Calculated properties

When the reaction Si-N + H2 → Si-H + H-N of one molecule with one Si-N bond in Si₂N₂O glass (N bound to 3 Si is displaced from Si with 1 O and 3 N ligands, at a single representative 1.73 Å bond forming Si–N–Si angles of 86° and 119°) is calculated with r2SCAN on r2SCAN+rVV10 geometries (remark: barely checked against measurements; a learned potential made the glass; other bonds change too; probably about 0.2 eV too low, to judge by coupled cluster on molecules; the highest of 3 saddles; the attacked bond doesn't fully break), the transition-state energy (relative to the free gas and the empty glass) is 2.91 eV and the activation barrier (from the molecule's lowest state beside the bond) is 1.89 eV.

We ran r2SCAN+rVV10//rev-vdW-DF2 on H loss from cyclo[C(CH₂CH₃)CH₂CH₂CH₂CH₂]* to the surface, giving cyclo[C(CH₂CH₃)CH₂CH₂CH₂CH]* + H*, on Ru(101̄1) (remark: not checked against measurements) and found that its reaction energy (each species adsorbed separately) is -0.86 eV.

When BHOC(CH₃)(CHC(CH₃)(O))* → acac* + BH* on Mo(110) (acac: acetylacetonate) is calculated with r2SCAN+rVV10//rev-vdW-DF2 (remark: the same calculation in rev-vdW-DF2 missed its lab check), the activation barrier from the adsorbed reactant is 0.89 eV.

We ran transition-state theory on HSE06-D3(BJ)//r2SCAN+rVV10 on the reaction [C4H12NSi]* + Ru(tmm)(CO)3 → [C4H12NSi]Ru(tmm)(CO)2* + CO (Ru(tmm)(CO)3 = tricarbonyl(trimethylenemethane)ruthenium) at a full inhibitor layer of bis(dimethylamino)dimethylsilane (bound by SiMe2(NMe2)2 + H* → SiC4H12N* + C2H7N; 2.0 per nm²) on amorphous TiO2 with 4.1 OH per nm² (1.46 nm² cell, gas at 10 Pa) (remark: not checked against measurements; an unconfirmed saddle; one patch of a glass that a learned potential made; with estimated vibrations) and found that its log10 of the net rate per site in s⁻¹, ignoring competing reactions (150 °C) is -17.3, its log10 of the net rate per site in s⁻¹, ignoring competing reactions (250 °C) is -14.2 and its log10 of the net rate per site in s⁻¹, ignoring competing reactions (350 °C) is -12.1.

When the point defect Cl_N in 2H-AlN (charge +1, spin 1/2, about Cs symmetry, nucleus: Cl with 4 Al at 2.28 to 2.46 Å, part of the defect, 2.46 Å from the atom with the most spin) is calculated with PBEsol on HSE06 geometries, the quadrupole coupling eQVzz/h of ³⁵Cl is 4.76 MHz and the net spin on the atom (in its Voronoi cell) is 0.002 electrons.

We ran transition-state theory on optB88-vdW//r2SCAN+rVV10 on the reaction Mo(C6H6)2 → C12H11Mo* + H* (by C-H scission) on bare platinum(111) (1.07 nm² surface unit cell, gas-phase pressure of 10 Pa) (remark: r2SCAN+rVV10 missed its lab check on sticking probabilities; crowded by its periodic images; its electronic state is in doubt) and found that its log10 of the reverse rate constant in s⁻¹ (250 °C) is 4.1 and its log10 of the reaction probability per collision (250 °C) is 0.0.

We ran r2SCAN + harmonic transition-state theory on an In dangling bond (back-bonded to two P and one O) near the HfO₂/In-terminated InP(001) interface (0.9 Å into the InP from interface 2, the lower cation-terminated (001) face of InP against HfO2, total charge +1, reaction: In-H + H on an anion → bare In + H2) (remark: one path at one site in one model; only H's modes are counted; no tunnelling; not checked against measurements) and found that its kinetic isotope effect on the reverse rate, hydrogen over deuterium (at 125 °C) is 2.3 and its kinetic isotope effect on the reverse rate, hydrogen over deuterium (at 400 °C) is 2.1.

We ran PBE0-D3(BJ)//ωB97X-D3(BJ) on the reaction GaCl(NH₃)(g) + e⁻ → GaCl⁻(g) + NH₃(g) (remark: not checked against measurements) and found that its thermochemical threshold energy at 0 K is 0.15 eV.

When a Zn atom (neighbours O at 1.93, 1.93, 2.00 and 2.00 Å; nearest metal Zn at 2.82 Å; 2.71 Å from the defect) at an O vacancy holding two H (charge +1; as two H on metals; the missing O was bonded to 4 Zn; nearest metals Zn at 1.7 Å, Zn at 2.0 Å, Zn at 2.5 Å, Zn at 3.2 Å and Zn at 3.5 Å) in In-Zn-O in the amorphous phase (In:Zn at. ratio 1:3) is calculated with DFT-r2SCAN (remark: a learned potential made the glass; the structure isn't a minimum in HSE06; the isotropic part lacks core polarization; this form is never the stable one in HSE06), the isotropic ⁶⁷Zn hyperfine coupling is -8.1 MHz, the principal ⁶⁷Zn hyperfine value (smallest in size) is -7.5 MHz, the principal ⁶⁷Zn hyperfine value (middle in size) is -7.7 MHz and the principal ⁶⁷Zn hyperfine value (largest in size) is -9.0 MHz.

When N_O in a-InGaZnO₄ (at an O site originally bonded to Ga at 1.93 Å, Zn at 1.95 Å, Ga at 1.97 Å, Fermi level at the conduction band minimum, against ½N2 and ½O2) is calculated with DFT-r2SCAN (remark: a learned potential made the glass; not checked against measurements, and a related check on crystals missed; a single hole may be bound too weakly; one site in one model), the formation energy (charge 0) is 4.34 eV.

When a free-standing (001) film of 6 cation layers cut from monoclinic (P21/c) Hf0.5Zr0.5O2 (Hf and Zr in alternate planes, with 3 H2O taken up on each face per 27 Å² cell) is calculated with r2SCAN+rVV10 (remark: not checked against measurements; some molecules are loosely bound and turn easily; sensitive to the arrangement of H), the change from the bulk in the spacing between cation layers 1 and 2 (counted from the face with the higher vacuum level) is -1.5 %, the change from the bulk in the spacing between cation layers 2 and 3 (counted from the face with the higher vacuum level) is -1.0 %, the change from the bulk in the spacing between cation layers 3 and 4 (counted from the face with the higher vacuum level) is -0.3 %, the change from the bulk in the spacing between cation layers 4 and 5 (counted from the face with the higher vacuum level) is -0.2 % and the change from the bulk in the spacing between cation layers 5 and 6 (counted from the face with the higher vacuum level) is -0.1 %.

When the point defect V_N in zinc-blende BN (charge 0, spin 1/2, about D2d symmetry, nucleus: B with 4 N at 1.56 Å, 2.48 Å from the atom with the most spin, mean of 4 alike) is calculated with DFT-HSE06 (remark: in a test radical the isotropic part was over 25% off the all-electron value), the principal ¹¹B hyperfine value (smallest in size) is 6.39 MHz, the principal ¹¹B hyperfine value (middle in size) is 6.63 MHz, the principal ¹¹B hyperfine value (largest in size) is 9.12 MHz and the core-polarization part of the isotropic ¹¹B hyperfine coupling is -0.09 MHz.

We ran HSE06 on r2SCAN geometries on an O atom (bonded to 2 In, 1 Ga and 1 Zn; 3.60 Å from the defect) at an O vacancy (charge +2; the missing O was bonded to 2 In, 1 Ga and 1 Zn; nearest metals Zn at 2.2 Å, Ga at 2.4 Å, In at 2.4 Å, In at 2.6 Å and Zn at 3.5 Å) in amorphous multicomponent oxide with In, Ga and Zn cations in a mole ratio of 2:1:1 (remark: such values missed their lab check; a learned potential made the glass; the sign means little, as η is near 1) and found that its quadrupole coupling C_Q of ¹⁷O is -2.29 MHz.

We ran r2SCAN+rVV10//rev-vdW-DF2 on the reaction 2 CoAl(s) + Co(CH2CHCH2)(CO)3(g) → Al2O3(s) + 3 Co(s) + 19/4 C(s) + 5/4 CH4(g) (remark: this method missed its lab check, putting depositions too far uphill) and found that its electronic reaction energy is -12.17 eV, its reaction free energy with each gas at 1 bar (200 °C) is -11.46 eV, its reaction free energy with each gas at 1 bar (300 °C) is -11.31 eV and its reaction free energy with each gas at 1 bar (400 °C) is -11.15 eV.

We ran LC-ωPBE-D3(BJ)/SMD//B3LYP-D4 on the wet-etch step in which liquid water breaks the Si-C bond of Si(CH₂SiH₃)₂F-CH₂SiH₃ (cluster model for SiC or SiCO) (associative mechanism, in pure water, 3 extra water molecules treated explicitly) (remark: this method missed its lab check) and found that its Gibbs energy of the reactant complex relative to the separated reactants (25 °C) is 22.3 kJ/mol, its Gibbs energy of the first transition state relative to the separated reactants (Si-O forms, 25 °C) is 120.2 kJ/mol, its Gibbs energy of the first intermediate relative to the separated reactants (adduct, 25 °C) is 109.7 kJ/mol, its Gibbs energy of the second intermediate relative to the separated reactants (adduct, 25 °C) is 113.3 kJ/mol, its Gibbs energy of the third transition state relative to the separated reactants (Si-C breaks and 2 H transfers, 25 °C) is 190.9 kJ/mol and its Gibbs energy of the product complex relative to the separated reactants (25 °C) is -64.5 kJ/mol.

When single Y atom on defective monolayer h-BN (free-standing, single N vacancy) is calculated with rev-vdW-DF2 on r2SCAN+rVV10 geometries (remark: the same calculation in r2SCAN+rVV10 missed its lab check), the binding energy (at its deepest site, against the free atom, positive if bound) is 2.43 eV and the energy relative to an adatom on the pristine sheet (at its deepest site) is -1.86 eV.

When hydrogen interstitial (H_i) in a-In-Ga-Zn-O with In:Ga:Zn = 1:2:1 (site-averaged) is calculated with HSE06 (relaxed in HSE06) (remark: a learned potential made the glass; probably too shallow; leaves out levels buried in the valence band, so may be too shallow), the filled Kohn-Sham level of H relative to the conduction band minimum (charge -1) is -2.35 eV.

When Pca2₁ Hf₀.₅Zr₀.₅O₂ with 9.38% Mn on cation sites, compensated by vacancies on 4.69% of O sites (stress-free, one Zr₁₅Hf₁₄Mn₃O₆₁ SQS, monodomain, 1 = long axis, 3 = polarization direction with fluorite as the nonpolar reference) is calculated with DFT-PBEsol (remark: not checked against measurements), the piezoelectric constant d33 is -2.4 pm/V, the piezoelectric constant d31 is 1.8 pm/V, the piezoelectric constant d32 is -3.0 pm/V, the piezoelectric constant d15 is 1.9 pm/V, the piezoelectric constant d24 is 14.8 pm/V and the piezoelectric constant d33,f of a clamped film (along c) is -2.95 pm/V.

When the isolated neutral Fe–Br diatomic system (energies in the center-of-mass system, collision at zero impact parameter, lowest state found) is calculated with scalar-relativistic r2SCAN (remark: not checked against measurements), the distance of closest approach (at 1 eV) is 1.679 Å, the distance of closest approach (at 3 eV) is 1.611 Å, the distance of closest approach (at 10 eV) is 1.462 Å, the distance of closest approach (at 30 eV) is 1.262 Å, the distance of closest approach (at 100 eV) is 1.012 Å and the distance of closest approach (at 300 eV) is 0.794 Å.

When Cu(111) with adsorbed BH₂OC(CH₃)(CHC(CH₃)(O)) is calculated with r2SCAN+rVV10//rev-vdW-DF2 (remark: the same calculation in rev-vdW-DF2 missed its lab check), the adsorption energy (negative if bound) is -0.61 eV and the formation energy (against BH3(g), H2O(g), CH4(g) and H2(g)) is 3.64 eV.

We ran LAK on r2SCAN geometries on an O atom (bonded to 3 In; 2.92 Å from the defect) at interstitial H (charge -1; as a hydroxyl; nearest metals In at 2.7 Å, In at 2.7 Å, In at 2.8 Å, In at 3.0 Å and In at 3.1 Å) in In₂O₃ in the amorphous phase (remark: such values missed their lab check; a learned potential made the glass; it may ionize in a larger cell; metals trap two of the electrons, and in HSE06 such forms are almost never as stable as charge +1) and found that its quadrupole coupling C_Q of ¹⁷O is 3.80 MHz.

We ran r2SCAN+rVV10 on the reaction O-H* + HfCp2Cl2 → O-Hf(C5H5)Cl2* + CpH (HfCp2Cl2 = dichlorobis(cyclopentadienyl)hafnium) at a full inhibitor layer of (dimethylamino)trimethylsilane (bound by SiMe3(NMe2) + H* → SiC3H9* + C2H7N; 2.8 per nm²), less one molecule per cell, on amorphous SiO2 with 4.1 OH per nm² (1.45 nm² cell) (remark: one patch of a glass that a learned potential made; the slab has a lower form) and found that its reacting H-C distance at the transition state is 1.34 Å, its reacting Hf-O distance at the transition state is 2.18 Å, its reacting O-H distance at the transition state is 1.29 Å, its reacting Hf-C distance at the transition state (shortest of 5) is 2.54 Å and its reacting Hf-C distance at the transition state (longest of 5) is 3.53 Å.

When the gas-phase dissociation BCl(OiPr) → B(OiPr) + Cl is calculated with B2GP-PLYP-D3(BJ)//ωB97X-D3(BJ) (remark: not checked against measurements), the bond dissociation energy at 0 K is 3.17 eV.

We ran scalar-relativistic LDA on the isolated neutral Ti–Ir diatomic system (energies in the center-of-mass system, collision at zero impact parameter, lowest state found) (remark: not checked against measurements; lacks spin-orbit coupling, which matters here) and found that its distance of closest approach (at 1 eV) is 1.485 Å, its distance of closest approach (at 3 eV) is 1.455 Å, its distance of closest approach (at 10 eV) is 1.376 Å, its distance of closest approach (at 30 eV) is 1.245 Å and its distance of closest approach (at 100 eV) is 1.045 Å.